Zn2Ti3O8 (space group P63mc) | hybrid DFT (HSE06) | cell volume per atom: 11 Å³/atom
Bi3In5S12 (space group P-1, No. 2) | hybrid DFT (HSE06) | formation energy: -0.5 eV per atom